Calculated properties

| Formula | Space group | Case | observed | Method | Remark | Result |
|---|---|---|---|---|---|---|
| ScIn6AlN8 | C2/m, monoclinic | Pb-on-In substitution (site 2 of 3), 1 in 12 | - | r²SCAN+rVV10 | - | calculated gap between filled and empty levels 0.000 eV |
| Al4P3As | Amm2, orthorhombic | neutral As vacancy, 32-atom cell | - | B3PW91 | doubtful | calculated gap between filled and empty levels 0.000 eV; net spin moment of the cell 0.500 μB; largest spin moment on one atom 0.045 μB |
| Cd7SSe2Te4 | Cm | neutral Cd vacancy (site 4 of 7), 28-atom cell | - | SCAN0 | - | calculated gap between filled and empty levels 0.000 eV |
| Y3Sc4N7 | I4mm, tetragonal | Zr-on-Sc substitution (site 1 of 4), 25% Zr | - | revTPSS | - | calculated gap between filled and empty levels 0.000 eV |
| FeTa2O6 | C2/m, monoclinic | - | FeTa2O6 (P42/mnm): ordered moment 4.08 μB (for Fe) | HSE06 | - | calculated gap between filled and empty levels 3.094 eV; largest spin moment on one atom 3.521 μB |
| InAl6Sb7 | R3m, rhombohedral | Hg-on-In substitution, 1 in 4 | - | HSE06 | - | calculated gap between filled and empty levels 0.000 eV |
| ZnTe | F-43m | Hf substituting for Zn, 25% Hf | - | HSE06 | - | calculated gap between filled and empty levels 0.000 eV |
| stannite-type Cu2ZnSnSe4 | - | - | - | Hartree-Fock | - | calculated gap between filled and empty levels 6.988 eV |
| Sn2Ge2SSe7 | Pm, monoclinic | neutral interstitial H atom, 24-atom cell | - | LDA | - | calculated gap between filled and empty levels 0.000 eV |
| BaAgF5 | P-1, triclinic | - | - | HISS | - | calculated gap between filled and empty levels 4.588 eV |
| BaCaSbBr | R-3m | neutral Sb interstitial, 32-atom cell | - | PBEsol | - | calculated gap between filled and empty levels 0.000 eV |
| CsKSeF6 | P312, trigonal | neutral interstitial Se, 27-atom cell | - | GW (G₀W₀@r²SCAN) | - | calculated gap between filled and empty levels 3.767 eV |
| Zr2Pt3S5Se5 | P3m1, trigonal | - | - | LDA | - | calculated gap between filled and empty levels 0.087 eV |
| Cd5Zn3Se6Te2 | R3m | In substituting for Zn (site 1 of 3), 1 in 9 | - | HISS | - | calculated gap between filled and empty levels 0.000 eV |
| SrAg2SiTe4 | I222, orthorhombic | Sb-on-Si substitution, 1 in 4 | - | vdW-DF3-opt2 | - | calculated gap between filled and empty levels 0.000 eV |
| In3N2P | P1, triclinic | Ge-on-N substitution (site 3 of 4), 1 in 8 | - | WC | - | calculated gap between filled and empty levels 0.000 eV |